According to DFT-LDA, V$_2$O in No. 164 has a lowest optical phonon at the zone centre (negative if imaginary) of 108.6 cm⁻¹.

According to DFT (PBEsol), Ti3Mo3AgAl in R3 has a formation energy of -0.08 eV/atom.

According to DFT (PBEsol), Sr2RuAgN in P4/mmm has a lowest optical phonon at the zone centre (negative if imaginary) of 24.94 cm⁻¹, a resistivity from phonons at 300 K (in the basal plane) of 38.27 μΩ cm, a resistivity from phonons at 300 K (along c) of 4.293 μΩ cm, an electron-phonon coupling constant λ of 0.186 and an electrons' mean free path at 300 K of 14.90 nm.

At the DFT (PBEsol) level, YIr3B2 in P6/mmm shows a density of 14.42 g/cm³, a mean distance to the nearest neighbour of 2.360 Å, a lattice constant a of 5.410 Å, a lattice constant c of 3.121 Å and a mean distance from the Y site to its 20 nearest neighbours of 3.123 Å.

At the DFT-LDA level, LaNi$_2$P$_2$ in No. 139 (at 7.5 GPa) shows a density of states within about 0.2 eV of the Fermi level of 0.347 states/eV per atom.

At the SevenNet-l3i5 (machine-learned potential) level, Nb$_6$Cr in No. 12 shows a lowest optical phonon at the zone centre (negative if imaginary) of 84.01 cm⁻¹.

According to DFT (r2SCAN), Ti$_4$Zn in No. 139 has a volume of 16.6 Å³/atom.

According to BEEF-vdW, Mn$_2$Pd$_3$Cu in No. 123 has a formation energy of -0.27 eV/atom.